{"formula": "LiVTe2", "sg": "P-3m1, trigonal", "xc": "r²SCAN", "density of electronic states g(E) within roughly 0.4 eV on either side of the Fermi level [states/eV per atom]": 0.589, "relative energy vs. P63/mmc ordering [meV per atom]": 128.3}
{"formula": "Al2B4N5P", "sg": "P3m1, trigonal", "xc": "SCAN", "density of electronic states g(E) within roughly 0.4 eV on either side of the Fermi level [states/eV per atom]": 0.152}
{"formula": "Fe2Si", "sg": "P-3m1, trigonal", "case": "spin-unpolarized", "xc": "PBEsol", "density of electronic states g(E) within roughly 0.4 eV on either side of the Fermi level [states/eV per atom]": 1.542, "energy difference E − E(FM start) [meV per Fe atom]": 197.2}
{"formula": "AuGaF5", "sg": "P4/n", "xc": "r²SCAN+D3(BJ)-ATM+SOC", "remark": "doubtful: differences from other cells or methods may come from unequal k-meshes, smearings or other settings", "density of electronic states g(E) within roughly 0.4 eV on either side of the Fermi level [states/eV per atom]": 0.174}
{"formula": "AgSn2Se3", "sg": "C2/c, monoclinic", "xc": "r²SCAN", "density of electronic states g(E) within roughly 0.4 eV on either side of the Fermi level [states/eV per atom]": 0.347, "relative energy vs. Immm ordering [meV per atom]": 8.390}
{"formula": "VNbO4", "sg": "P21/m, monoclinic", "case": "under +6.75% shear between [001] and [100]", "xc": "PBEsol", "density of electronic states g(E) within roughly 0.4 eV on either side of the Fermi level [states/eV per atom]": 0.338, "spin polarization around the Fermi energy [%]": 68.07, "highest spin magnetic moment among all atomic sites [Bohr magnetons]": 1.530, "ΔE vs. the undeformed cell [meV per atom]": 5.220, "τ [GPa]": 1.456}
{"formula": "In4NP2Sb", "sg": "P3m1, trigonal", "case": "ordered P3m1 structure with 10% unlike-atom pairs", "xc": "rSCAN", "density of electronic states g(E) within roughly 0.4 eV on either side of the Fermi level [states/eV per atom]": 0.092}
{"formula": "Ba3NaTa4Ir4", "sg": "I4mm", "xc": "PBEsol", "density of electronic states g(E) within roughly 0.4 eV on either side of the Fermi level [states/eV per atom]": 0.785}
{"formula": "Pt9AuSn2", "sg": "P4/mmm, tetragonal", "case": "+3% biaxial strain in (001), no Poisson relaxation", "xc": "r²SCAN", "density of electronic states g(E) within roughly 0.4 eV on either side of the Fermi level [states/eV per atom]": 0.821, "ΔE vs. the undeformed cell [meV per atom]": 38.97, "mean in-plane normal stress in the tension-positive convention [GPa]": 11.81}
{"formula": "Sr3Cu2Fe2O5S2", "sg": "I4/mmm", "case": "+2% biaxial strain in the (001) plane", "xc": "PBEsol", "density of electronic states g(E) within roughly 0.4 eV on either side of the Fermi level [states/eV per atom]": 0.318, "spin polarization around the Fermi energy [%]": -24.59, "highest spin magnetic moment among all atomic sites [Bohr magnetons]": 3.144, "ΔE vs. the undeformed cell [meV per atom]": 6.526, "mean in-plane normal stress in the tension-positive convention [GPa]": 3.903}
{"formula": "NbSe2", "sg": "P63mc, hexagonal", "case": "+1% [11-20] uniaxial strain", "xc": "rev-vdW-DF2", "density of electronic states g(E) within roughly 0.4 eV on either side of the Fermi level [states/eV per atom]": 0.746, "ΔE vs. the undeformed cell [meV per atom]": 0.764, "σ (uniaxial, tension positive) [GPa]": 1.220}
{"formula": "GaBN2", "sg": "P-6m2, hexagonal", "xc": "r²SCAN", "density of electronic states g(E) within roughly 0.4 eV on either side of the Fermi level [states/eV per atom]": 0.055}
{"formula": "ZrIr2Si3", "sg": "I4/mmm, tetragonal", "xc": "r²SCAN", "density of electronic states g(E) within roughly 0.4 eV on either side of the Fermi level [states/eV per atom]": 0.420}
{"formula": "Fe6C3N2", "sg": "R-3m", "case": "at 2 GPa", "xc": "r²SCAN", "density of electronic states g(E) within roughly 0.4 eV on either side of the Fermi level [states/eV per atom]": 0.792}
{"formula": "Sr2CaMgCu4Sb4", "sg": "C2/m, monoclinic", "xc": "r²SCAN", "density of electronic states g(E) within roughly 0.4 eV on either side of the Fermi level [states/eV per atom]": 0.088}
{"formula": "Ta9S8", "sg": "P1, triclinic", "xc": "v2-sregTM", "density of electronic states g(E) within roughly 0.4 eV on either side of the Fermi level [states/eV per atom]": 0.407}